Simulation summary

gaseous Al(vinyl)2⁻, singlet, anion of: divinylaluminium; ωB97X-D3(BJ); center–ligand internuclear distance R(Al–C) 2.052 Å; angle subtended at Al by two C atoms 97 °
Si₂N₂O in the amorphous state, reaction Si-N + H2O → Si-OH + H-N of one molecule with one Si-N bond, one representative 1.75 Å bond, attacked Si coordinated by 1 O and 3 N, leaving N by 3 Si at 87° and 134° to that bond; r2SCAN+rVV10 (remark: barely checked against measurements; a learned potential made the glass; other bonds change too; probably about 0.2 eV too low, to judge by coupled cluster on molecules; includes the molecule's move from another atom, where it may react more easily; the attacked bond doesn't fully break); activation barrier ΔE‡ referenced to the molecule's most stable precursor state at the bond 2.35 eV
gas-phase AsH₂⁺ production via e⁻ + AsH₂(SiH₃) → AsH₂⁺ + SiH₃ + 2e⁻; PBE0-D3(BJ)//ωB97X-D3(BJ) (remark: not checked against measurements); reaction threshold energy from thermochemistry at 0 K 12.22 eV
adsorbate-free Rh(111), C atom (in C2H6ClSi; bonded to 3 H and Si; one of 2 alike) of reacted SiMe2Cl2 (split into C2H6ClSi (on Rh) and Cl (on Rh)), areal coverage of 1.01 per square nanometer; PBEsol ΔSCF on r2SCAN+rVV10 geometries (remark: not checked against measurements; other products may be lower); core-level C 1s binding-energy shift (relative to C bonded to 3 H and Si in gaseous SiMe2Cl2, after adding the adsorbate-free surface's work function) -1.73 eV
surface-fluorinated bixbyite Y₂O₃(111) (F coverage: 3.1 atoms/nm²), reaction Y(CH3)* + F* + CH4(g) → Y(CH3)2* + HF(g) at a top Y atom (originally bonded to 3 O and 3 F), 1.94 nm² supercell; HSE06-D3(BJ)//r2SCAN+rVV10 (remark: not checked against measurements; a state may be metastable); reaction energy for uptake of the ligand 2.90 eV
bond scission of adsorbed BH₂ that gives BH* and H* on tungsten (110); optB88-vdW//rev-vdW-DF2 (remark: not checked against measurements); surface reaction energy ΔE, each adsorbate in its own cell -0.02 eV
CoSi (space group P213), free-standing 1.31 nm thick (100) film, 24 atomic layers, both faces Co/Si-terminated and cut 0.87 Å above the next Co/Si layer; PBEsol on rescaled r2SCAN geometries (remark: not checked against measurements); formation energy per atom relative to the parent bulk crystal at 0 K 0.229 eV/atom; surface excess energy based on nominal area at 0 K 2.29 J m-2
CH3 adsorbed on Al-terminated θ-CuAl2(001) precovered with 2.2 acac per nm², 1.83 nm² cell, acac: acetylacetonate; optB88-vdW//rev-vdW-DF2 (remark: the same calculation in rev-vdW-DF2 missed its lab check on clean surfaces; the surface itself rearranges; the layer rearranges into a higher form than its reference, and a lower one may exist; the layer has a lower arrangement that the search missed); binding energy to the surface (negative if bound) -2.30 eV
[Co(C₁₀H₁₂N₂O₈)(H₂O)]²⁻ dissolved in water, capped trigonal prismatic, quartet, ligand bound by 2 amine N and 4 carboxyl O; ligand, in any protonation state: ethylenediaminetetraacetate; B3LYP-D4/C-PCM with 12 explicit outer waters; average Co–O(carboxyl) bond length 2.208 Å; mean length of the Co–N bonds to the ligand's amine donors 2.290 Å; mean Co–O(aqua) distance 2.213 Å; hydrogen-bond number NHB (donor: solute, acceptor: outer waters) 2; nHB accepted from outer-shell waters 12
the gas-phase reaction MeCpH → cyclo[C(CH2)CHCHCHCH] + H2, MeCpH: 1-methylcyclopentadiene; RPBE//PBE0-D3(BJ) (remark: not checked against measurements); molar enthalpy of reaction at 298 K 100.4 kJ/mol
a free-standing (100) film of 6 cation layers cut from β (C2/m) Ga2O3, indexed on a 12.2 × 3.0 × 5.8 Å cell, 2×1 cell, with 1 × (3 O replaced by 2 N) on each face per 35 Å² cell; r2SCAN+rVV10 (remark: not checked against measurements); average Bader charge per cation in cation layer 1 from each surface, both sides averaged 1.74 e; average Bader charge per cation in cation layer 2 from each surface, both sides averaged 1.95 e; average Bader charge per cation in cation layer 3 from each surface, both sides averaged 1.95 e
rhombohedral Bi2Te3 (space group R-3m), interstitial Cr; r2SCAN+rVV10 (remark: a lower state may be missing); number of unpaired electrons in the +3 charge state 3; number of unpaired electrons in the +2 charge state 4; number of unpaired electrons in the +1 charge state 5; local magnetic moment on the Cr atom in charge state +3, within its PAW sphere 3.10 μB; local magnetic moment on the Cr atom in charge state +2, within its PAW sphere 3.41 μB; local magnetic moment on the Cr atom in charge state +1, within its PAW sphere 3.65 μB
aqueous conversion of [VO(C6H5O2)(OH)(H2O)2]⁺ (distorted octahedral, singlet, ligand bound by 1 phenolic O and 1 phenolic OH, protonated at coordinated phenolic O) to [VO2(C6H6O2)(H2O)3]⁺ (octahedral, singlet, ligand bound by 1 phenolic OH, protonated at coordinated phenolic O and phenolic O), balanced by liquid water; ligand, in any protonation state: catecholate; r2SCAN-D4/SMD//B3LYP-D4 with no outer waters (remark: not checked against measurements); standard Gibbs free energy change at 25 °C 53.0 kJ/mol
RuO₃* → RuO₂* + O* on Ru(0001) already carrying 3.9 × 10¹⁴ C adatoms/cm², supercell area of 1.02 nm²; harmonic transition-state theory on optB88-vdW//rev-vdW-DF2 (remark: the same calculation in rev-vdW-DF2 missed its lab check on clean surfaces' barriers; the layer rearranges into a higher form than its reference, and a lower one may exist; the search may have missed a lower arrangement of the layer); log10 of the reverse reaction rate per site in s⁻¹ at unit coverages and 300 °C 6.4
amorphous SiBCN containing 8 atomic percent hydrogen (modeled as Si₂₈B₂₄N₅₄C₈H₁₀), reaction B-C + NH3 → B-NH2 + H-C of one molecule with one B-C bond, arithmetic mean across 3 typical bonds; r2SCAN on r2SCAN+rVV10 geometries (remark: barely checked against measurements; the glass is a bond-switching model; this glass's gap and easiest reactions may be those of defects; probably about 0.2 eV too low, to judge by coupled cluster on molecules); transition state energy ETS (referenced to the free gas and pristine glass) 2.08 eV
reaction of H₃PO₄ with SiF₂(OH)(NHSiH₃) in aqueous solution to form SiH₃(NH₂) and SiF₂(OH)(OP(O)(OH)₂), purely implicit solvation in pure water, undissociated molecules at 1 M; ωB97M-V/C-PCM//B3LYP-D4 (remark: checked against only a few measurements); Gibbs free energy change for the reaction at 25 °C -14.2 kJ/mol